First-principles data

DFT (PBEsol) run on cubic ZnS, +0.5% equibiaxial strain in (111) finished: computed band gap E_g = 2.0 eV; vs measured: unstrained ZnS (zincblende, F-43m): band gap 3.66 eV (300 K, direct)
PW91 run on Li2RhGa (space group F-43m) finished: computed band gap E_g = 0.0 eV